First-principles data

[r²SCAN+rVV10] lead hexafluorosilicate (PbSiF₆) [C2/c]: mass density = 6.02 g/cm³, cohesive energy of the solid = 4.82 eV per atom
[r²SCAN+rVV10] Hg₂PoF₅ [P4₁2₁2]: mass density = 8.07 g/cm³, energy relative to competing phases = 104 meV per atom, cohesive energy of the solid = 2.75 eV per atom, density of states at the Fermi level = 0.05 per eV per atom
[r²SCAN+U] lutetium vanadium oxide LuVO₃ [Pnma]: magnetization M = 0.4 μB per atom
[r²SCAN+U] FeSn₂SbO₈ [Immm]: ΔH_f = -1.8 eV per atom